HfO₂(1̄11) (monoclinic, hydroxylated, 2.3 terminal OH + 2.3 bridging OH + 2.3 H₂O per nm²), surface Hf atom (bonded to 8 O; 2.1 Å below the adsorbate-free surface's top heavy atom) beside reacted F2 (split into 2 × F (on Hf)), surface coverage 0.76 nm⁻² by HSE06 ΔSCF on r2SCAN+rVV10 geometries (remark: its lab check passed, but had no case like this; other products may be lower; less sure for a transition metal in a compound) => hafnium 4f7/2 core-electron binding energy shift (ΔCEBE) from the same level in the substrate 0.19 eV